Calculated properties

L10 VPt; PBEsol; density of states within about 0.2 eV of the Fermi level: 0.675 states/eV per atom; mean Fermi velocity: 4.686 10⁵ m/s
MnNi$_5$, thin (10-10)-oriented layer, ~7 Å thick ({11-20} of the parent hexagonal lattice); HISS; density of states within about 0.2 eV of the Fermi level: 0.192 states/eV per atom; spin polarisation near the Fermi level: 4.44 %; largest spin moment on one atom: 4.082 μB
(10-10) Ca$_2$RhAl$_3$ surface (P6$_3$/mmc), d$_{slab}$ = 14.4 Å; HSE12s; density of states within about 0.2 eV of the Fermi level: 0.429 states/eV per atom
Ru3Ni (P-6m2), (11-20) surface, 6.7 Å film; optB86b-vdW; density of states within about 0.2 eV of the Fermi level: 1.461 states/eV per atom
RuPdGa$_2$, thin (110)-oriented layer, thickness ~9 Å, Sn replacing the outermost Ga atoms; PBEsol; density of states within about 0.2 eV of the Fermi level: 0.447 states/eV per atom
Hf$_2$Se (dihafnium selenide) (P6$_3$/mmc); optB86b-vdW; density of states within about 0.2 eV of the Fermi level: 0.395 states/eV per atom
Y$_4$AgIn (P4/mmm); r²SCAN; density of states within about 0.2 eV of the Fermi level: 1.256 states/eV per atom
(101) YSc$_4$Pd$_5$ surface (P4/mmm), d$_{slab}$ = 13.0 Å; HSE06; density of states within about 0.2 eV of the Fermi level: 0.454 states/eV per atom
(101) LuPb$_2$ surface (I4/mmm), d$_{slab}$ = 14.5 Å; LDA; density of states within about 0.2 eV of the Fermi level: 0.783 states/eV per atom
(10-10) Hf$_6$Sn$_2$Ge surface (P-62m), d$_{slab}$ = 6.5 Å; SG4; density of states within about 0.2 eV of the Fermi level: 1.330 states/eV per atom
(110) Ni$_8$Sb surface (I4/mmm), d$_{slab}$ = 10.6 Å; HSE06; density of states within about 0.2 eV of the Fermi level: 0.280 states/eV per atom; spin polarisation near the Fermi level: 0.56 %; largest spin moment on one atom: 0.894 μB
(100) Ge$_5$Si$_3$C$_2$ surface (Imm2), d$_{slab}$ = 7.2 Å; HSE06; density of states within about 0.2 eV of the Fermi level: 0.186 states/eV per atom
Pt7Ag2 (P-31m), (0001) surface, 20.7 Å film; r²SCAN; density of states within about 0.2 eV of the Fermi level: 1.033 states/eV per atom
(10-10) TiPdIn surface (P6$_3$/mmc), d$_{slab}$ = 16.0 Å; HSE06; density of states within about 0.2 eV of the Fermi level: 0.624 states/eV per atom
Co$_3$PtNi$_2$, thin (100)-oriented layer, film thickness ~11 Å, plane indexed on the ordered lattice, Fe replacing the outermost Ni atoms; BEEF-vdW; density of states within about 0.2 eV of the Fermi level: 1.156 states/eV per atom; spin polarisation near the Fermi level: -70.76 %; largest spin moment on one atom: 2.906 μB
(100) Hf$_4$AlP surface (I422), d$_{slab}$ = 9.8 Å; LDA; density of states within about 0.2 eV of the Fermi level: 0.677 states/eV per atom
MgFe6Ge4, (0001) film, about 13 Å thick (on the ordered crystal's own axes); vdW-DF-C09; density of states within about 0.2 eV of the Fermi level: 0.870 states/eV per atom; spin polarisation near the Fermi level: -41.53 %; largest spin moment on one atom: 1.921 μB
La5Ag4 (C2/m), (010) surface, 6.0 Å film; PBEsol; density of states within about 0.2 eV of the Fermi level: 1.242 states/eV per atom
CuGa$_2$Te$_4$, thin (101)-oriented layer, around 10 Å in thickness, indices relative to the ordered structure's axes; LDA; density of states within about 0.2 eV of the Fermi level: 0.553 states/eV per atom
(10-10) BaZn surface (P6$_3$/mmc), d$_{slab}$ = 12.0 Å; r²SCAN; density of states within about 0.2 eV of the Fermi level: 0.858 states/eV per atom
PtPd4Bi, (010) film, about 8 Å thick (on the ordered crystal's own axes), with Au for the outermost Pd; HSE12; density of states within about 0.2 eV of the Fermi level: 0.423 states/eV per atom
Au8Ag (I4/mmm); PBEsol; density of states within about 0.2 eV of the Fermi level: 0.285 states/eV per atom
(11-20) Pt$_7$Ni$_2$ surface (P-31m), d$_{slab}$ = 7.1 Å; r²SCAN; density of states within about 0.2 eV of the Fermi level: 1.052 states/eV per atom; spin polarisation near the Fermi level: -34.01 %; largest spin moment on one atom: 1.256 μB
(110) La$_2$Ni surface (C2/m), d$_{slab}$ = 14.0 Å; PBEsol; density of states within about 0.2 eV of the Fermi level: 1.293 states/eV per atom